Calculated properties

With r²SCAN, we obtain for cubic Fe4MoZr [F-43m] an interband part of Im ε(ω) at a photon energy of 0.5 eV of 35, an interband part of Im ε(ω) at a photon energy of 0.75 eV of 60, an interband part of Im ε(ω) at a photon energy of 1 eV of 69, an interband part of Im ε(ω) at a photon energy of 1.25 eV of 43, an interband part of Im ε(ω) at a photon energy of 1.5 eV of 34 and an interband part of Im ε(ω) at a photon energy of 2 eV of 28.